Simulation summary

Calculations on trigonal Ga$_{3}$Ca$_{3}$Si$_{2}$SbO$_{14}$ (No. 150) with r2SCAN yield a volume of 12.4 A^3/atom.
With PET-OMAD-S (machine-learned potential), we obtain for rhombohedral Ga$_{2}$In$_{3}$AsSb$_{4}$ (No. 160) a formation energy of -0.10 eV per atom.
Calculations on V3Si5C8 (P3m1) with vdW-DF2 (remark: doubtful: it includes the strain energy of another functional's geometry) yield a formation energy of -0.06 eV per atom.
With PBEsol, we obtain for hexagonal KS (No. 189) a volume of 29.6 A^3/atom.
Calculations on tetragonal SnGaYSi (No. 123) ((110) plane strained biaxially by +1%) with r2SCAN yield an out-of-plane strain ε$_{⊥}$ for the (110) orientation of -0.622 %.
Calculations on rhombohedral Nb$_{2}$GeSe$_{2}$ (No. 166) with r2SCAN (remark: doubtful: it includes the strain energy of another functional's geometry) yield a formation energy of -0.62 eV per atom.
Calculations on rhombohedral TiSrH$_{4}$ (No. 166) (at p = 6 GPa) with PET-MAD-S 1.6 (machine-learned potential) (remark: without LO-TO splitting) yield a top zone-centre optical mode of 1496 cm^-1.
With CAM-B3LYP+SOC, we obtain for hexagonal LuRbTe$_{2}$ (No. 194) a bulk elastic modulus of 30 GPa.
Calculations on monoclinic SnRhTe (No. 14) ((010) plane strained biaxially by +3%) with PBEsol yield a volume of 22.9 A^3/atom.
With vdW-DF-cx, we obtain for tetragonal Ni$_{12}$CoFe$_{3}$ (No. 123) a magnetic moment per atom of 1.11 Bohr magnetons per atom.
With SCAN, we obtain for Pd5AuP (P4/mmm) an average DOS within approximately ±0.2 eV of the Fermi level of 0.460 states/eV per atom.
Calculations on tetragonal Hg$_{2}$Mg$_{3}$Te$_{5}$ (No. 119) with PET-MAD-S 1.6 (machine-learned potential) yield an elastic stiffness coefficient c$_{44}$ of 17.71 GPa, a Poisson's ratio (Voigt–Reuss–Hill average) of 0.359, a longitudinal sound velocity v$_{l}$ (polycrystalline) of 3.101 km/s, a polycrystalline transverse sound velocity of 1.453 km/s and a Debye temperature Θ$_{D}$ from the average sound velocity of 149.7 K.
With HSE06, we obtain for tetragonal Bi$_{2}$AuAgSr$_{2}$ (No. 115) a volume of 30.5 A^3/atom.
With r2SCAN, we obtain for hexagonal InSb (No. 187) an average DOS within approximately ±0.2 eV of the Fermi level of 0.489 states/eV per atom and an average Fermi velocity of 11.55 10⁵ m/s.
With r2SCAN, we obtain for rhombohedral ScTlF$_{6}$ (No. 148) a volume of 15.0 A^3/atom.
With evGW@r²SCAN, we obtain for trigonal C$_{6}$H$_{10}$O$_{3}$ (No. 145) (at p = 2 GPa) a computed E$_{gap}$ of 8.89 eV.
Calculations on trigonal LuLaO$_{3}$ (No. 156) (ε_[11$\bar{2}$0] = +1.5%, uniaxial) with PBEsol (remark: without LO-TO splitting) yield a top zone-centre optical mode of 517 cm^-1.
Calculations on orthorhombic Ag$_{6}$Ti$_{2}$HfMg$_{3}$ (No. 65) (ε_[100] = -1%, uniaxial) with HSE06 yield an average DOS within approximately ±0.4 eV of the Fermi level of 0.436 states/eV per atom, a spin polarization ratio near the Fermi energy of 11.69 % and a maximum spin magnetic moment on a single atom of 1.192 μ_B.
With PET-OMat-S (machine-learned potential), we obtain for triclinic Ga$_{2}$In$_{2}$B$_{4}$AsP$_{7}$ (No. 1) (P1-type order, 32% pairs of dissimilar atoms) (remark: doubtful: a label or description may not fit the structure that was computed) a formation energy of -0.12 eV per atom.
Calculations on tetragonal MnRbCl$_{3}$ (No. 127) (parallel magnetic moments) with PBEsol yield a volume of 24.8 A^3/atom.
Calculations on trigonal Ti$_{2}$SiMoC$_{4}$ (No. 156) with r2SCAN yield an average DOS within approximately ±0.2 eV of the Fermi level of 0.268 states/eV per atom, a modulus of rigidity (Hill average) of 66.89 GPa, a modulus of elasticity (Hill average) of 180.3 GPa, an elastic stiffness coefficient c$_{11}$ of 306.4 GPa, an elastic stiffness coefficient c$_{12}$ of 140.0 GPa and an elastic stiffness coefficient c$_{13}$ of 132.6 GPa.
Calculations on rhombohedral Ga$_{4}$BP$_{5}$ (No. 160) with RS-DDH yield a computed smallest valence-to-conduction band gap at the same k-point of 1.300 eV.
Calculations on LaNd₂SnO (No. 123) (+2% (001) biaxial strain, out-of-plane dimension fixed) with HISS (remark: doubtful: the cells may be in different spin or electronic states, so their differences needn't come from the stated change) yield a magnetic moment per atom of 1.53 Bohr magnetons per atom.
With SOGGA11, we obtain for tetragonal AuBaGe$_{3}$ (No. 107) an average DOS within approximately ±0.2 eV of the Fermi level of 0.240 states/eV per atom.
Calculations on trigonal TaHfSe$_{3}$Te (No. 156) with vdW-DF2 yield a formation energy of -0.90 eV per atom.
With rev-vdW-DF2, we obtain for trigonal SnNbHfS$_{6}$ (No. 162) a formation energy of -1.06 eV per atom.
Calculations on tetragonal HgZnAg$_{2}$Pd$_{4}$ (No. 123) with r2SCAN yield a bulk elastic modulus of 138 GPa.
With LDA, we obtain for BaPdAgBiSb (Pma2) an average DOS within approximately ±0.4 eV of the Fermi level of 0.405 states/eV per atom.
Calculations on fluorite-type Sn$_{2}$Pt (No. 225) ((111) plane strained biaxially by -0.75%) with LDA+SOC yield an average DOS within approximately ±0.2 eV of the Fermi level of 0.373 states/eV per atom and an average Fermi velocity of 8.085 10⁵ m/s.
Calculations on monoclinic AuLaZn$_{2}$Te$_{4}$ (No. 10) with r2SCAN (remark: doubtful: the cell's symmetry or starting geometry may have kept it from a lower structure) yield a cell length a of 7.184 Å, a b of 4.391 Å, a unit-cell parameter c of 7.379 Å, a density of 7.261 g/cm³, a nearest-neighbor distance averaged over all atoms of 2.749 Å and a min. Zn–1NN distance of 2.600 Å.
With vdW-DF-C09, we obtain for orthorhombic PdNO$_{2}$F$_{6}$ (No. 65) (remark: doubtful: it includes the strain energy of another functional's geometry) a formation energy of -1.11 eV per atom.
With r2SCAN, we obtain for Y3RhAgPdGa3 (P-6) (-1.5% uniaxial strain along [11-20]) a volume of 19.8 A^3/atom.